Simulation summary

CdCuGaTe3 (Cm) / MACE-MPA-0 (machine-learned potential) (remark: without LO-TO splitting) / ω_max(Γ): 191 1/cm
B2CoFe3 (Fmm2) / SevenNet-l3i5 (machine-learned potential) (remark: without LO-TO splitting) / ω_max(Γ): 490 1/cm
fluorite-type PtAl2 (Fm-3m) / MACE-MPA-0 (machine-learned potential) (remark: without LO-TO splitting) / ω_max(Γ): 283 1/cm
Cd2Pb2S3Se (R-3m), under +2.4% shear between [1-100] and [0001] / PET-MAD-S 1.6 (machine-learned potential) (remark: without LO-TO splitting) / ω_max(Γ): 257 1/cm
Rb2Se4TaTl (I-42m) / rev-vdW-DF2 (remark: without LO-TO splitting) / ω_max(Γ): 263 1/cm
Sn5Zn (Cmmm) / PET-OMat-S (machine-learned potential) (remark: doubtful: it relaxed to a cell whose proportions differ from the given one's by over 8%; without LO-TO splitting) / ω_max(Γ): 111 1/cm
PbSi3Sn4 (R3m) / PBEsol (remark: without LO-TO splitting) / ω_max(Γ): 434 1/cm
HfSe4Sn (P2/m) / vdW-DF2 (remark: without LO-TO splitting) / ω_max(Γ): 195 1/cm
BaO6PdS2 (C2/c), cell parameters taken from BaPdSe2O6 / r2SCAN (remark: without LO-TO splitting) / ω_max(Γ): 1004 1/cm
BC2Zr6 (P-31m) / PBEsol (remark: without LO-TO splitting) / ω_max(Γ): 594 1/cm
GeO4Ti (Cmmm) / PBEsol (remark: without LO-TO splitting) / ω_max(Γ): 808 1/cm
As2Cr3O2Sr2 (I-4m2), under an applied pressure of 12 GPa / r2SCAN (remark: without LO-TO splitting) / ω_max(Γ): 532 1/cm
Ag2HgO4 (I41/a) / PET-OMat-S+D3(BJ) (machine-learned potential) (remark: without LO-TO splitting) / ω_max(Γ): 588 1/cm
Cd5S3SeTe2Zn (Cm), -2% isotropic strain within the (010) plane / r2SCAN (remark: without LO-TO splitting) / ω_max(Γ): 299 1/cm
Pd3Ti2 (C2/m) / PBEsol (remark: without LO-TO splitting) / ω_max(Γ): 255 1/cm
CaIn2Te4 (Cccm) / r2SCAN (remark: without LO-TO splitting) / ω_max(Γ): 198 1/cm
NaAlSe2 (I-42d) / r2SCAN (remark: without LO-TO splitting) / ω_max(Γ): 381 1/cm
CdHg3Se5Zn (Imm2), under an applied pressure of 2 GPa / PBEsol (remark: without LO-TO splitting) / ω_max(Γ): 212 1/cm
Sc3GaO (Pm-3m) / MACE-MPA-0 (machine-learned potential) (remark: without LO-TO splitting) / ω_max(Γ): 433 1/cm
GaLaSe2 (P21), under an applied pressure of 1 GPa / PBEsol (remark: without LO-TO splitting) / ω_max(Γ): 225 1/cm
CuGePTe (R3m) / PET-OMAD-S (machine-learned potential) (remark: without LO-TO splitting) / ω_max(Γ): 343 1/cm
MgHgZn3S5 (R3m) / PET-OMat-S+D3(BJ) (machine-learned potential) (remark: without LO-TO splitting) / ω_max(Γ): 395 1/cm
aluminum orthophosphate (AlPO4) (P21), +2.4% equibiaxial strain in (001), other strain components zero / PBEsol (remark: without LO-TO splitting) / ω_max(Γ): 1242 1/cm
SrLaAu2P2 (P-3m1), -3.6% uniaxial strain along [11-20], other dimensions held / r2SCAN (remark: without LO-TO splitting) / ω_max(Γ): 277 1/cm
L10 IrTa / LDA (remark: without LO-TO splitting) / ω_max(Γ): 183 1/cm
Sr2InTaO6 (Fm-3m), on the lattice of Sr2FeTaO6 / HSE06 (remark: without LO-TO splitting) / ω_max(Γ): 994 1/cm
GaInN2 (P3m1), -1% [0001] uniaxial strain / PBEsol (remark: without LO-TO splitting) / ω_max(Γ): 653 1/cm
Cs2AuAs (Cmcm) / AM05 (remark: without LO-TO splitting) / ω_max(Γ): 202 1/cm
Ga3InSe2Te2 (R3m) / HSE06+D3(BJ) (remark: without LO-TO splitting) / ω_max(Γ): 301 1/cm
InSb3SeTe5 (R3m) / r²SCAN+D3(BJ) (remark: without LO-TO splitting) / ω_max(Γ): 179 1/cm
Mo2NZr (Cmmm) / PBEsol (remark: without LO-TO splitting) / ω_max(Γ): 583 1/cm
Pb3S4Sn (R-3m) / PBEsol (remark: without LO-TO splitting) / ω_max(Γ): 233 1/cm